DFT results

We ran HSE06 hybrid DFT on the Ag3Cu4(010) surface [No. 8] (t_film = 4.1 Å) (remark: doubtful: it includes the strain energy of another functional's geometry) and found that its surface energy per unit area is 1.11 J/m^2.